First-principles data

RPBE + dilute-defect thermodynamics run on MoSi2 (I4/mmm, tetragonal), Mo-rich by 0.2 at.% (remark: the same calculation in r2SCAN missed its lab check on diffusion in compounds; a lower path may exist; may not be converged with the cell's size) finished: effective activation energy for Mo-vacancy-mediated diffusion in the basal plane at 300 °C (formation + migration) = 9.99 eV, effective activation energy for diffusion in the basal plane via the Si antisite-vacancy pair at 300 °C (formation + migration) = 15.83 eV, Q_2V,eff (⟂ c, 300 °C), E_f,2V + E_m,2V = 8.57 eV, effective activation energy of diffusion perpendicular to the c axis at 300 °C, Mo interstitial mechanism, formation and migration included = 6.81 eV